DFT results

VCl3 [R-3] / r2SCAN+rVV10//rev-vdW-DF2 (remark: not checked against measurements; has imaginary modes; open d shells are described poorly without a U) / free energy of formation at 200 °C from solid vanadium and Cl2 gas at 1 bar, with harmonic phonons -1.395 eV atom⁻¹ / free energy of formation at 300 °C from solid vanadium and Cl2 gas at 1 bar, with harmonic phonons -1.335 eV atom⁻¹ / free energy of formation at 400 °C from solid vanadium and Cl2 gas at 1 bar, with harmonic phonons -1.277 eV atom⁻¹
Zr3Si [P42/n] / rev-vdW-DF2 (remark: not checked against measurements) / formation free energy at 200 °C including harmonic vibrational contributions -0.560 eV atom⁻¹ / formation free energy at 300 °C including harmonic vibrational contributions -0.558 eV atom⁻¹ / formation free energy at 400 °C including harmonic vibrational contributions -0.556 eV atom⁻¹
Ta2Si [I4/mcm] / optB88-vdW//rev-vdW-DF2 (remark: not checked against measurements) / formation free energy at 200 °C including harmonic vibrational contributions -0.434 eV atom⁻¹ / formation free energy at 300 °C including harmonic vibrational contributions -0.430 eV atom⁻¹ / formation free energy at 400 °C including harmonic vibrational contributions -0.425 eV atom⁻¹
orthorhombic WP2 / rev-vdW-DF2 (remark: not checked against measurements) / ΔGf at T = 200 °C (harmonic, reference states: solid W, black P) -0.386 eV atom⁻¹ / ΔGf at T = 300 °C (harmonic, reference states: solid W, black P) -0.380 eV atom⁻¹ / ΔGf at T = 400 °C (harmonic, reference states: solid W, black P) -0.375 eV atom⁻¹